First-principles data

Al$_2$CrNb$_3$Si$_2$ in No. 156 by MS0 -> volume 16.6 Å³/atom
Bi$_3$CoMn in No. 65, [001]–[010] shear strain: +5.4% by DFT-r2SCAN -> density of states within about 0.2 eV of the Fermi level 0.488 states/eV per atom, spin polarisation near the Fermi level -6.85 %, largest spin moment on one atom 3.978 μB
Al$_3$B$_4$N$_4$P$_3$ in No. 44 by PET-OMat-S (machine-learned potential) (remark: doubtful: it includes the strain energy of another functional's geometry) -> formation energy -0.36 eV/atom
S$_2$Se$_2$SnTi in No. 164 by r2SCAN+rVV10 -> volume 22.9 Å³/atom